{"formula": "dissociation of adsorbed CH3CH2I to adsorbed C2H5 and I on Ru(0001) with 2.5 preadsorbed acetylacetonate ligands per nm²", "case": "1.59 nm² cell, acac: acetylacetonate", "xc": "rev-vdW-DF2", "C-I distance in the transition state (breaking bond) [Å]": 2.85, "magnitude of the transition state's imaginary frequency (rigid slab) [cm-1]": 267, "net Bader charge on the adsorbate in the transition state [e]": -0.09, "zero-point correction to the forward barrier [eV]": -0.07}